{"formula": "SrMg2Ga", "sg": "P4/nmm, tetragonal", "xc": "r²SCAN", "formation energy [eV/atom]": -0.24}
{"formula": "Y2FeRu3", "sg": "R-3m", "xc": "r²SCAN", "formation energy [eV/atom]": -0.27}
{"formula": "Na2Mn(AsO4)(CO3)", "sg": "P21/m, monoclinic", "xc": "r2SCAN+U", "formation energy [eV/atom]": -1.85}
{"formula": "MnPd3O8", "sg": "R-3m, rhombohedral", "xc": "r²SCAN", "formation energy [eV/atom]": -0.79}
{"formula": "C11H13N3O3", "sg": "P21, monoclinic", "xc": "r2SCAN+rVV10", "formation energy [eV/atom]": -0.21}
{"formula": "La5Zn2Bi", "sg": "I4/mcm, tetragonal", "xc": "r²SCAN", "formation energy [eV/atom]": -0.50}
{"formula": "Rb2CuMgF6", "sg": "P4/mmm, tetragonal", "xc": "r²SCAN", "formation energy [eV/atom]": -2.94}
{"formula": "LiMnF5", "sg": "Pmmn, orthorhombic", "xc": "r2SCAN+U", "formation energy [eV/atom]": -2.69}
{"formula": "Li2Cu2PaTe4", "sg": "C2/m, monoclinic", "xc": "r2SCAN+rVV10", "formation energy [eV/atom]": -0.73}
{"formula": "NaCdInBr4", "sg": "P21/m, monoclinic", "xc": "r2SCAN+rVV10", "formation energy [eV/atom]": -1.10}
{"formula": "YGaSi", "sg": "Imma, orthorhombic", "xc": "r²SCAN", "formation energy [eV/atom]": -0.71}
{"formula": "AgIn3Bi", "sg": "P21/m, monoclinic", "xc": "r2SCAN+rVV10", "formation energy [eV/atom]": 0.04}
{"formula": "Cs3NbTe2S2", "sg": "Fmm2, orthorhombic", "xc": "r2SCAN+rVV10", "formation energy [eV/atom]": -1.25}
{"formula": "Y5Ni2Ga", "sg": "I4/mcm", "xc": "r²SCAN", "formation energy [eV/atom]": -0.37}
{"formula": "Mg2NiPt", "sg": "Fm-3m", "xc": "r²SCAN", "formation energy [eV/atom]": -0.53}
{"formula": "Zr6AuBi2", "sg": "P-62m", "xc": "r²SCAN", "formation energy [eV/atom]": -0.46}
{"formula": "CaCu2In9", "sg": "I41/amd", "xc": "r²SCAN", "formation energy [eV/atom]": -0.05}
{"formula": "KAlSn2F8", "sg": "P-1, triclinic", "xc": "r²SCAN", "formation energy [eV/atom]": -3.01}
{"formula": "K3Na2TlBr6", "sg": "C2/m, monoclinic", "xc": "r2SCAN+rVV10", "formation energy [eV/atom]": -1.72}
{"formula": "Ni5Si3", "sg": "C2/c", "xc": "r²SCAN", "formation energy [eV/atom]": -0.49}
{"formula": "C14H26NiO6", "sg": "P-1, triclinic", "xc": "r2SCAN+rVV10", "formation energy [eV/atom]": -0.39}
{"formula": "Ti3Mn", "sg": "Immm, orthorhombic", "xc": "r²SCAN", "formation energy [eV/atom]": -0.06}
{"formula": "HfZr2Ni2Pd2As4", "sg": "Pm, monoclinic", "xc": "r²SCAN", "formation energy [eV/atom]": -0.85}
{"formula": "C6H6O2S", "sg": "P21/c, monoclinic", "xc": "r2SCAN+rVV10", "formation energy [eV/atom]": -0.23}
{"formula": "EuBi3O4Cl3", "sg": "I4mm, tetragonal", "xc": "r2SCAN+rVV10", "formation energy [eV/atom]": -1.87}
{"formula": "In2BiAs", "sg": "I-42d, tetragonal", "xc": "r2SCAN+rVV10", "formation energy [eV/atom]": -0.18}
{"formula": "NiCrSbO6", "sg": "P42nm, tetragonal", "xc": "r2SCAN+U", "formation energy [eV/atom]": -1.56}
{"formula": "BaAg5Al2", "sg": "Immm, orthorhombic", "xc": "r²SCAN", "formation energy [eV/atom]": -0.11}
{"formula": "K2NpBr4Cl2", "sg": "C2/m, monoclinic", "xc": "r2SCAN+rVV10", "formation energy [eV/atom]": -1.99}
{"formula": "BaRhIn", "sg": "P21/c, monoclinic", "xc": "r²SCAN", "formation energy [eV/atom]": -0.51}
{"formula": "B2 AuZn", "sg": "Pm-3m", "expt.": "formation enthalpy -46.1 kJ/mol (298 K)", "xc": "r²SCAN", "formation energy [eV/atom]": -0.22}
{"formula": "Ca2LaAg9", "sg": "R-3m, rhombohedral", "xc": "r²SCAN", "formation energy [eV/atom]": -0.22}